Computed values

Within r2SCAN+rVV10, CaHfPt2 in P4/mmm (at the lattice parameters of CaHfNi2) is found to have a density of states within about 0.2 eV of the Fermi energy of 0.442 states/eV per atom and an avg. Fermi velocity vF of 7.069 10⁵ m/s. Ru2Si in P-62m (at the lattice parameters of Co2Si) was studied in AM05, where its density of states within about 0.2 eV of the Fermi energy equals 0.558 states/eV per atom. SnTe in Pnma (under 1 GPa pressure) was studied in rev-vdW-DF2, where its density of states within about 0.2 eV of the Fermi energy equals 0.043 states/eV per atom. Within r2SCAN meta-GGA, YGaH6 in R-3m (+2% biaxial strain parallel to (0001), zero out-of-plane strain) is found to have a density of states within about 0.2 eV of the Fermi energy of 0.064 states/eV per atom, a total energy per atom referenced to zero strain of 3.827 meV/atom and an avg. in-plane stress (+ = tension) of 3.437 GPa.